Calculated properties

| Formula | Space group | Theory | Formation energy [eV/atom] |
|---|---|---|---|
| FeMo2Mn | F-43m | AM05 | 0.13 |